DFT results

The reaction Si-CH3 + HF → Si-F + CH4 of one molecule with one Si-CH3 bond in OSG (SiCOH) with two methyl groups per three Si atoms (modeled as Si27C18O45H54) (attack at the Si of one SiO3C1 unit, 1.83 Å bond picked for low saddle-point energy, leaving C attached to 3 H and 1 Si at 110°, 111° and 113° to this bond) was studied in r²SCAN+rVV10 (remark: this method missed its lab check on reaction energies; the glass is a bond-switching model), where its free energy of reaction (each gas at 1 bar, with the by-product removed to the gas, 25 °C) equals -1.53 eV, its free energy of reaction (each gas at 1 bar, with the by-product removed to the gas, 400 °C) equals -1.51 eV and its free energy of reaction (each gas at 1 bar, with the by-product removed to the gas, 900 °C) equals -1.44 eV.